HfZr$_{2}$Nb$_{2}$N$_{5}$ (space group R3m), at a pressure of 16 GPa
functional: DFT (PBE)
density of states within about 0.2 eV of the Fermi level: 0.340 states/eV per atom

RuNiCu$_{2}$ (space group Cm), (100)-plane biaxial strain: +2%
functional: DFT (LDA)
density of states within about 0.2 eV of the Fermi level: 1.315 states/eV per atom
mean Fermi velocity: 1.937 10⁵ m/s
spin polarisation near the Fermi level: -3.60 %
largest spin moment on one atom: 0.056 μB

Pb$_{2}$TiTaO$_{6}$ (space group P4/mmm), +1.6% uniaxial strain parallel to [110]
functional: DFT (PBE)
density of states within about 0.2 eV of the Fermi level: 0.311 states/eV per atom
spin polarisation near the Fermi level: 23.67 %
energy relative to the unstrained cell: 1.434 meV/atom
uniaxial stress, positive in tension: 2.394 GPa

SrZrNi$_{4}$P$_{4}$ (space group C2/m), at a pressure of 6 GPa
functional: revPBE
density of states within about 0.2 eV of the Fermi level: 0.318 states/eV per atom

β-MnB, +1% uniaxial strain parallel to [100]
functional: DFT (PBE)
density of states within about 0.2 eV of the Fermi level: 0.498 states/eV per atom
spin polarisation near the Fermi level: 28.49 %
largest spin moment on one atom: 1.954 μB
energy relative to the unstrained cell: 0.737 meV/atom
uniaxial stress, positive in tension: 3.029 GPa

AuNi2Sn (space group Ama2), on the lattice of AuCu2Sn
functional: DFT (PBE)
density of states within about 0.2 eV of the Fermi level: 0.748 states/eV per atom

Cd$_{7}$Si (space group P4/mmm), +0.5% uniaxial strain parallel to [001]
functional: DFT (PBEsol)
density of states within about 0.2 eV of the Fermi level: 0.352 states/eV per atom
uniaxial stress, positive in tension: 0.346 GPa

zinc-blende TaC
functional: DFT (LDA)
density of states within about 0.2 eV of the Fermi level: 0.371 states/eV per atom
mean Fermi velocity: 6.789 10⁵ m/s

ScGe$_{2}$BiSe$_{5}$ (space group P3m1), (0001)-plane biaxial strain: -1%
functional: DFT (LDA)
remark: doubtful: the average over energy may be far from the value at the Fermi level itself, and can even change the other way
density of states within about 0.2 eV of the Fermi level: 0.235 states/eV per atom

heazlewoodite (Ni$_{3}$S$_{2}$)
functional: DFT (r2SCAN)
density of states within about 0.2 eV of the Fermi level: 0.421 states/eV per atom

AuCuSnBi (space group P3m1)
functional: DFT (r2SCAN)
density of states within about 0.2 eV of the Fermi level: 0.420 states/eV per atom

PtNiGeSi (space group Pmn2$_{1}$), +1.6% uniaxial strain parallel to [001]
functional: DFT (PBEsol)
density of states within about 0.2 eV of the Fermi level: 0.279 states/eV per atom
energy relative to the unstrained cell: 1.750 meV/atom
uniaxial stress, positive in tension: 2.426 GPa

MoGaAs (space group I4mm)
functional: DFT (PBEsol)
density of states within about 0.2 eV of the Fermi level: 0.226 states/eV per atom
mean Fermi velocity: 3.596 10⁵ m/s

MnFeNi$_{6}$ (space group P4/mmm)
functional: DFT (r2SCAN)
density of states within about 0.2 eV of the Fermi level: 0.454 states/eV per atom
spin polarisation near the Fermi level: -38.18 %
largest spin moment on one atom: 3.670 μB

WMo (space group Cmmm), +1.5% uniaxial strain along [001], other dimensions held
functional: DFT (PBEsol)
density of states within about 0.2 eV of the Fermi level: 0.529 states/eV per atom
mean Fermi velocity: 7.939 10⁵ m/s
uniaxial stress, positive in tension: 6.828 GPa

Y$_{6}$GaAlC$_{2}$ (space group P4/mmm)
functional: DFT (PBEsol)
remark: doubtful
density of states within about 0.2 eV of the Fermi level: 0.263 states/eV per atom

BaPd$_{2}$PAs (space group P4mm)
functional: WC
density of states within about 0.2 eV of the Fermi level: 0.392 states/eV per atom

NbReSe$_{2}$Te$_{2}$ (space group P$\bar{6}$m2), at a pressure of 3 GPa
functional: DFT (r2SCAN)
density of states within about 0.2 eV of the Fermi level: 0.859 states/eV per atom

rutile CrO2 (space group P42/mnm)
functional: DFT (PBEsol)
density of states within about 0.2 eV of the Fermi level: 0.266 states/eV per atom
spin polarisation near the Fermi level: 100 %
largest spin moment on one atom: 2.064 μB

Sr$_{2}$RuNbO$_{6}$ (space group I4/m), (001)-plane biaxial strain: -1.5%
functional: DFT (PBE)
density of states within about 0.2 eV of the Fermi level: 0.329 states/eV per atom
spin polarisation near the Fermi level: -87.07 %
largest spin moment on one atom: 0.765 μB
energy relative to the unstrained cell: 5.579 meV/atom
mean in-plane stress, positive in tension: -4.658 GPa

NiPd (space group R-3m)
functional: LDA (VWN)
density of states within about 0.2 eV of the Fermi level: 1.739 states/eV per atom
mean Fermi velocity: 2.700 10⁵ m/s
spin polarisation near the Fermi level: -75.55 %
largest spin moment on one atom: 0.801 μB

MnPt$_{2}$CoB$_{2}$ (space group Cm), (001)-plane biaxial strain: +3.6%
functional: DFT (PBEsol)
density of states within about 0.2 eV of the Fermi level: 0.730 states/eV per atom
spin polarisation near the Fermi level: -31.36 %
largest spin moment on one atom: 3.079 μB
energy relative to the unstrained cell: 19.04 meV/atom
mean in-plane stress, positive in tension: 8.236 GPa

Cd$_{2}$AsCl (space group R$\bar{3}$m)
functional: AM05
density of states within about 0.2 eV of the Fermi level: 0.190 states/eV per atom
mean Fermi velocity: 5.984 10⁵ m/s

Ti$_{4}$CoAlN$_{2}$ (space group P$\bar{6}$m2), at a pressure of 3 GPa
functional: DFT (PBEsol)
density of states within about 0.2 eV of the Fermi level: 0.710 states/eV per atom